DFT results

| crystal | symmetry | theory | mixing enthalpy with respect to C2/m TiSnS4 and C2/m TiNbS4 [meV per atom] |
|---|---|---|---|
| Ti2NbSnS8 | P-1 | PBE+D3(BJ) | 31.86 |